First-principles data

Crystal	System	Functional	Remark	Mean energy of the second-lowest Ti d level in the conduction band (above the valence band edge) [eV]	Bottom of the second-lowest Ti d level in the conduction band (above the valence band edge) [eV]	Top of the second-lowest Ti d level in the conduction band (above the valence band edge) [eV]	Filling of the second-lowest Ti d level in the conduction band [%]	Share on Ti of the second-lowest Ti d level in the conduction band [%]
Ti-doped In₂O₃ (Ia-3, 6.25% of In sites substituted, 1.9×10²¹ cm⁻³)	periodic array of neutral dopants, site beside 6 O, at the undoped r2SCAN lattice, site symmetry 2, no spin-orbit coupling	TASK on r2SCAN geometries	not checked against measurements; another form is close in energy, and other methods may prefer it; dopant states pin the Fermi level, so the carrier count is an estimate	4.48	4.23	5.08	0.0	76
InGaZnO₄ (R3m) doped with titanium to 7.7×10²⁰ atoms/cm³ (6.25% of the gallium sites)	crystal with Ga and Zn in separate layers, periodic array of neutral dopants, at the undoped r2SCAN lattice, no spin-orbit coupling	TASK on r2SCAN geometries	not checked against measurements; dopant states pin the Fermi level, so the carrier count is an estimate	3.61	3.60	3.61	0.0	86